triclinic EuCs2O2 (P-1) was studied in r2SCAN, where its volumetric mass density equals 4.22 g/cc, its energy above the convex hull of competing phases equals 3 meV atom⁻¹, its cohesion energy equals 3.82 eV/atom and its D(EF) equals 0.78 per eV per atom.

CuZnCoFeS4 (P2) was studied in r2SCAN+rVV10, where its volumetric mass density equals 4.24 g/cc, its energy above the convex hull of competing phases equals 26 meV atom⁻¹ and its cohesion energy equals 4.11 eV/atom.

tetragonal Y2Eu2Se5 (I4/mmm) was studied in r2SCAN, where its volumetric mass density equals 5.89 g/cc, its energy above the convex hull of competing phases equals 198 meV atom⁻¹, its cohesion energy equals 4.88 eV/atom and its D(EF) equals 0.57 per eV per atom.

Within r2SCAN+rVV10, MnGeS3 (P21/m) is found to have a volumetric mass density of 3.79 g/cc, an energy above the convex hull of competing phases of 96 meV atom⁻¹, a cohesion energy of 3.95 eV/atom and a D(EF) of 0.15 per eV per atom.